Computed values

We ran LAK on MoTiLa2N4 [P-6m2] and found that its volume is 13.4 Å^3/atom.
We ran optB88-vdW on Ti2LaNaO6 [I-42m] (at 2 GPa) and found that its calculated direct band gap is 2.135 eV.